DFT results

* diffusion of Si in bulk bcc W: PBEsol (remark: the same calculation in r2SCAN missed its lab check) Si_W–V_W pair migration barrier 1.84 eV